Simulation summary

ωB97M-V//ωB97X-D3(BJ) run on the gas-phase dissociative ionization e⁻ + Si(vinyl)3 → Si(vinyl)2⁺ + C2H3 + 2 e⁻ (remark: not checked against measurements) finished: thermochemical threshold Eth(0 K) = 10.56 eV
PBE0-D3(BJ)//ωB97X-D3(BJ) run on gas-phase dissociative electron attachment e⁻ + PGMEA → CH3OCH2CH(CH3)OCO + CH3⁻, parent molecule: 1-methoxy-2-propyl acetate (remark: not checked against measurements) finished: thermochemical threshold Eth(0 K) = 4.00 eV
r2SCAN-D4//ωB97X-D3(BJ) run on the gas-phase dissociative electron attachment e⁻ + AlMe(iPr) → AlMe + iPr⁻ (remark: not checked against measurements) finished: thermochemical threshold Eth(0 K) = 1.91 eV
r2SCAN-D4//ωB97X-D3(BJ) run on gas-phase dissociative electron attachment e⁻ + VO(OiPr) → VO⁻ + OiPr (remark: not checked against measurements) finished: thermochemical threshold Eth(0 K) = 2.93 eV